Simulation summary

Mn4Co8AlSi3 (R-3m) / PBE / lattice constant a 3.990 angstrom / lattice parameter c 39.09 angstrom